DFT results

An O atom (neighbours In at 2.05 Å (which has 6 O), In at 2.12 Å (6 O), In at 2.15 Å (6 O), In at 2.53 Å (6 O)) in a-InGaZnO (In:Ga:Zn = 3:1:1) (pristine structure from quench run 7, 1 eV line broadening, absolute energy scale set by the measured peak of ZnO) was studied in LAK with a full core hole on r2SCAN geometries (remark: such values missed their lab check; a learned potential made the glass), where its O K-edge onset energy (σ = 0.25 Mb) equals 531.75 eV, its center of gravity of the O K-edge absorption from 528 to 548 eV equals 538.47 eV, its location of the 1st of 2 maxima in the O K-edge absorption cross-section equals 533.4 eV and its O K-edge XAS peak position (peak 2 of 2) equals 539.4 eV.